Simulation summary

monoclinic TlBiP2S6 (P2_1, No. 4) was studied in r2SCAN meta-GGA, where its frequency of the strongest Raman-active phonon equals 68 cm⁻¹, its percentage contribution of the strongest mode to the total integrated Raman intensity equals 15, its scattering efficiency of the strongest Raman line equals 2400 ×10⁻⁹ per cm per sr, its total Raman scattering efficiency S equals 16000 ×10⁻⁹ per cm per sr and its ⟨ε_∞⟩ equals 6.58.

CsCl-type LuHg (Pm-3m) was studied in PBEsol + SOC, where its electron-phonon resistivity at 300 K equals 28.0 micro-ohm cm.

joegoldsteinite (MnCr2S4) was studied in HSE06 hybrid DFT, where its optical permittivity ε_opt equals 7.38, its index of refraction (n) equals 2.72, its refractive index anisotropy (Δn) equals 0.000, its sub-bandgap reflectance equals 0.213 and its electronic contribution to the polarizability equals 20.9 Å³ per formula unit.

BaYCuSe3 (Cmcm) was studied in r²SCAN+rVV10, where its √⟨u²⟩ per Cartesian component for Ba at 298 K equals 0.110 Å, its √⟨u²⟩ per Cartesian component for Y at 298 K equals 0.091 Å, its √⟨u²⟩ per Cartesian component for Cu at 298 K equals 0.122 Å and its √⟨u²⟩ per Cartesian component for Se at 298 K equals 0.094 Å.

orthorhombic BiGaO3 (Pmc2_1, No. 26) was studied in r2SCAN meta-GGA, where its highest phonon frequency ω_max equals 727 cm⁻¹, its maximum longitudinal phonon frequency at the Gamma point equals 718 cm⁻¹, its mean phonon frequency equals 318 cm⁻¹, its Debye temperature Θ_D based on the mean phonon frequency ⟨ω⟩ equals 610 K, its width of the largest phonon bandgap equals 0 cm⁻¹ and its vibrational zero-point energy equals 59.1 meV per atom.

Within r²SCAN+rVV10, rhombohedral ordered GeTe0.5Se0.5 (R3m, No. 160) is found to have a √⟨u²⟩ per Cartesian component for Ge at 298 K of 0.125 Å, a √⟨u²⟩ per Cartesian component for Te at 298 K of 0.119 Å and a √⟨u²⟩ per Cartesian component for Se at 298 K of 0.125 Å.

Within r2SCAN meta-GGA, AgInS2 (Pna21) is found to have a S a-axis RMS displacement at 298 K of 0.133 Å, an rms displacement of S along the b axis at 298 K of 0.126 Å and an rms displacement of S along c at 298 K of 0.129 Å.

monoclinic GeBr2F10 (P2_1/c, No. 14) was studied in r²SCAN and r²SCAN+rVV10, where its optical permittivity ε_opt equals 2.45, its ionic dielectric constant equals 3.11, its index of refraction (n) equals 1.56, its refractive index anisotropy (Δn) equals 0.159, its sub-bandgap reflectance equals 0.048 and its electronic contribution to the polarizability equals 14.4 Å³ per formula unit.

CB electrons in orthorhombic CuAlZrS4 (Imma, No. 74) was studied in HSE06 + SOC, where its S (900 K, doping 1e+18 cm⁻³) equals -454 μV/K, its S (900 K, doping 1e+19 cm⁻³) equals -331 μV/K and its S (900 K, doping 1e+20 cm⁻³) equals -166 μV/K.

triclinic CuMnO3 (P-1, No. 2) was studied in r²SCAN+U, where its mean phonon frequency equals 389 cm⁻¹, its Debye temperature Θ_D based on the mean phonon frequency ⟨ω⟩ equals 746 K, its width of the largest phonon bandgap equals 31 cm⁻¹, its vibrational zero-point energy equals 72.4 meV per atom and its specific heat c_v at 298 K equals 0.552 J/(g K).

CB electrons in hexagonal HoMgIn (P-62m, No. 189) was studied in HSE06 hybrid DFT, where its S (600 K, doping 1e+18 cm⁻³) equals -22 μV/K, its S (600 K, doping 1e+19 cm⁻³) equals -22 μV/K, its S (600 K, doping 1e+20 cm⁻³) equals -22 μV/K and its S (600 K, doping 1e+21 cm⁻³) equals -23 μV/K.

Within HSE06 + SOC, p-type transport in cubic Ba4AgSb3O12 (Im-3m, No. 229) is found to have a S (900 K, doping 1e+18 cm⁻³) of 721 μV/K, a S (900 K, doping 1e+19 cm⁻³) of 536 μV/K, a S (900 K, doping 1e+20 cm⁻³) of 340 μV/K and a S (900 K, doping 1e+21 cm⁻³) of 157 μV/K.

Within PBEsol + SOC, hexagonal ScPtIn (P-62m, No. 189) is found to have a Drude plasma frequency in the a direction of 2.7 eV and an ω_p (E ∥ c) of 4.2 eV.

monoclinic SiAs was studied in r²SCAN+rVV10 and r²SCAN, where its frequency of the strongest Raman-active phonon equals 166 cm⁻¹, its percentage contribution of the strongest mode to the total integrated Raman intensity equals 30, its scattering efficiency of the strongest Raman line equals 4200 ×10⁻⁹ per cm per sr, its total Raman scattering efficiency S equals 14000 ×10⁻⁹ per cm per sr and its ⟨ε_∞⟩ equals 9.47.

Within HSE06 + SOC, CB electrons in tetragonal BaCaSi (P4/nmm, No. 129) is found to have a S (300 K, doping 1e+18 cm⁻³) of -326 μV/K, a S (300 K, doping 1e+19 cm⁻³) of -149 μV/K and a S (300 K, doping 1e+20 cm⁻³) of -47 μV/K.

Within r2SCAN meta-GGA, tetragonal Na5CuO2S (P4/mmm, No. 123) is found to have a Cu–O nearest-neighbor distance of 1.78 Å, a Na–O nearest-neighbor distance of 2.26 Å and a Na–S nearest-neighbor distance of 2.98 Å.